First-principles data

| Compound | Symmetry | Case | Theory | Density of states N(E) averaged over approximately E_F ± 0.4 eV [states/eV per atom] |
|---|---|---|---|---|
| tetragonal CoNiGa2 | P4/mmm | 2/2 SL | DFT-PBEsol | 0.541 |